Crystal & Symmetry & Theory & Remark & Result \\
\hline
YMgZr₂N & P4/mmm, No. 123 & r²SCAN & - & volume 19.9 Å³/atom \\
Gd₂YMg₃Pd₂Au & Amm2, No. 38 & r²SCAN & - & field gradient Vzz (Pd) 8.28 ×10²¹ V/m²; field gradient's asymmetry (Pd) 0.19; quadrupole coupling size (Pd) 132 MHz; highest NQR line (Pd) 39.3 MHz \\
Pd₃Pt₂Sn₂ & C2/m, No. 12 & r²SCAN & - & interband ε2 (0.5 eV) 64; interband ε2 (0.75 eV) 30; interband ε2 (1 eV) 24; interband ε2 (1.25 eV) 22; interband ε2 (1.5 eV) 19; interband ε2 (2 eV) 14 \\
WNi₄Pt₅ & P4/mmm, No. 123 & r²SCAN & - & formation energy -0.15 eV/atom \\
LaNi2Pt & R-3m & r²SCAN & - & absorption of a small sphere in water (400 to 700 nm) 17 μm²/μm³; absorption of a small sphere in water (700 to 1350 nm) 4.5 μm²/μm³ \\
LaCu2Ge2 & I4/mmm & r²SCAN & - & quadrupole coupling size (Cu) 6.03 MHz; highest NQR line (Cu) 3.02 MHz; field gradient Vzz (Ge) 7.95 ×10²¹ V/m²; field gradient's asymmetry (Ge) 0.00; quadrupole coupling size (Ge) 37.7 MHz; highest NQR line (Ge) 6.28 MHz \\
Rb2PaNp3O12 & P1 & r²SCAN & - & hole mass (at 3° from [110]) 6.7 m_e; hole mass (at 15° from the normal to the ab plane) 28 m_e \\
ScZrB24 & R-3m & r²SCAN & metallic, and in good metals electrons carry most of the heat & bulk over shear modulus 1.10; longitudinal sound speed 12.6 km/s; transverse sound speed 8.05 km/s; mean sound speed 8.84 km/s; Debye temperature 1328 K; minimum lattice thermal conductivity 4.1 W/(m K) \\